Computed values

At the DFT (r2SCAN) level, a Zn atom (bonded to 4 O; 3.91 Å from the defect) at interstitial H (charge -1; as H on metal; nearest metals Ga at 1.5 Å, Ga at 3.6 Å, Ga at 3.6 Å and Zn at 3.9 Å) in InGaZnO4 (amorphous, low density, 4.75 g/cm³) (remark: not checked against measurements; a learned potential made the glass; usually not the lowest form at this charge; without the cell's charged background, about 0.2 eV higher per unit of positive charge; with the core hole its sign may differ) shows an initial-state Zn 1s core-level shift (CLS) from the mean Zn binding energy in the defect-free film of -0.50 eV and an initial-state zinc 1s core-electron binding energy minus that of the same atom without the defect of -0.04 eV.